{"compound": "Hg2IBr3", "space_group": "Pmm2", "method": "r2SCAN + spin-orbit coupling", "valence-band spin splitting [meV]": 25, "k-linear spin-splitting coefficient of the valence band [eV Å]": 0.40, "conduction-band spin splitting [meV]": 0.00, "conduction-band spin-splitting constant α [eV Å]": 0.22}
{"compound": "molybdenum oxide MoO₃", "space_group": "P4/nmm, tetragonal", "method": "r²SCAN", "mean Bader atomic volume of molybdenum [Å³]": 9.0, "mean Bader atomic volume of oxygen [Å³]": 15.2}
{"compound": "intermetallic Ti₂PtGa", "space_group": "P4/mmm, tetragonal", "method": "r²SCAN", "plasma frequency ωp [eV]": 4.60, "√⟨v_F²⟩ [×10⁵ m/s]": 4.64, "product of resistivity and mean free path [×10⁻¹⁶ Ω m²]": 11.2, "smallest intraband plasma frequency [eV]": 3.63, "largest intraband plasma frequency [eV]": 5.02, "resistivity scaling figure of merit ρλ for the best axis [×10⁻¹⁶ Ω m²]": 9.43}
{"compound": "LiTaSeS", "space_group": "P63mc", "method": "r²SCAN", "theoretical band gap [eV]": 0.81}